DFT results

PET-OMat-S (machine-learned potential) run on tetragonal Pt-Pd-Ni compound Pt₃PdNi₄ [P4mm, #99] finished: bulk elastic modulus = 205 GPa
r²SCAN run on Sc-Ru-In compound ScRuIn, (10-10) surface slab, about 11 Å thick (on the ordered crystal's own axes), with Si for the outermost In finished: work function = 4.16 eV
r²SCAN run on CaCu2O2 [I41/amd] finished: a = 5.241 Å, unit cell dimension c = 9.547 Å
HSE06 run on tetragonal Zr-Nb compound Zr₂Nb [P4/nmm, #129], neutral Zr vacancy defect (13-fold site), 24-atom cell, Nb-rich (remark: doubtful: it includes the strain energy of another functional's geometry) finished: E_f = 2.86 eV
HSE12s run on monoclinic Fe-Pt-Ni compound Fe₃Pt₄Ni₂(001) surface [C2/m, #12], 7.6 Å film finished: calculated band gap = 0.00 eV
HSE06 run on rhombohedral Sr-Ca-Ni-Zn compound SrCaNiZn(11-20) surface [R3m, #160], 8.3 Å film (remark: doubtful) finished: average DOS within approximately ±0.2 eV of the Fermi level = 0.413 states/eV per atom
r²SCAN run on TiNi4Cu [F-43m], Hf substituting for Ti, 1 in 4 finished: a = 6.555 Å, average nearest-neighbor distance at the 16-coordinate dopant site = 2.772 Å, relative change in mean atomic volume = 1.315 %
vdW-DF3-opt1 run on tetragonal YCo₂BGe(100) surface [I4mm, #107], 3.7 Å film finished: work function = 4.10 eV